[PET-OMat-S (machine-learned potential)] CuNiV (Imm2): lowest optical phonon at the zone centre (negative if imaginary) = 162.3 cm⁻¹